First-principles data

Zr8C3N2 [C2/m], (20-1) surface by r2SCAN+rVV10 => E_surf 2.02 J/m^2
La16Ni7SnIr8O48 [P-1] by r2SCAN+U (remark: the magnetic order is undecided) => magnetic moment per atom 0.05 μB/atom
ScFe10Si2 [Immm] by r2SCAN meta-GGA => computed VBM–CBM gap 0.00 eV
BaMg2Sb2 [P-3m1] by HSE06 hybrid DFT => formation energy per atom -0.93 eV per atom
PbSnTe2 [R-3m] by G₀W₀@r2SCAN => computed G0W0 band gap 0.69 eV
kesterite-type Cu2ZnSiTe4 by r2SCAN+rVV10 => cell volume per atom 26.2 Å³/atom
HfIrCu [Cmcm] by r2SCAN meta-GGA => bulk modulus 196 GPa
Fe2SiO4 [Pnma] by r2SCAN+U => magnetic moment per atom 0.00 μB/atom
Ti3Cr2Ge3(0001) slab [P6_3/mcm] by r2SCAN meta-GGA (remark: on (0001), next to Ti) => H2 dissociation barrier starting from the gas-phase molecule at the r2SCAN level 0.005 eV
La8P4S3 [R-3m] by r2SCAN+rVV10 => bulk modulus 72 GPa
SrCa4O5 [C2/m] by r2SCAN meta-GGA => modulus of rigidity (G) 75 GPa, modulus of elasticity 184 GPa
MgCdZn2Te4 [I-42m] by r2SCAN meta-GGA => modulus of rigidity (G) 18 GPa, modulus of elasticity 48 GPa
ScMoGe [Pnma] by r2SCAN meta-GGA => cell volume per atom 17.5 Å³/atom
La2SbH3 [C2/m] by HSE06 with spin-orbit coupling => computed VBM–CBM gap 1.05 eV
Zr2TaSi2 [P4/mbm], (221) surface by r2SCAN meta-GGA => electron work function 3.95 eV
Ba3Ho2O6 [I4/mmm] by a fit to the RPA's screening (on r2SCAN's bands) => range-separation parameter 1.34 Å⁻¹
Y2Co2In [Cmmm] by r2SCAN meta-GGA => formation energy per atom -0.34 eV per atom
SrRuO3(210) slab [Pnma] by r2SCAN meta-GGA => electron work function 4.21 eV; vs observed: SrRuO3 (Pnma): work function = 5.3 eV
GaAl3N4 [Pm] by HSE06 hybrid DFT => cell volume per atom 10.6 Å³/atom
Ba15MgSn8O32 [Cm] by r2SCANh => magnetic moment per atom 0.00 μB/atom
Ag2HgSiSe4 [I-42m], neutral Ag vacancy, Ag-rich by r2SCAN meta-GGA => defect formation energy 0.36 eV
Gd7ScNb8O32 [C2] by r2SCAN meta-GGA (remark: the magnetic order is undecided) => magnetic moment per atom 0.15 μB/atom
ZrMnAs [Pnma] by r2SCAN+rVV10 => D_calc 7.48 g/cc, energy above the convex hull of competing phases 4 meV/atom, atomization energy per atom 5.06 eV per atom, density of states at the Fermi energy 0.60 per eV per atom
La2ScSi2 [P4/mbm] by r2SCAN meta-GGA => formation energy per atom -0.75 eV per atom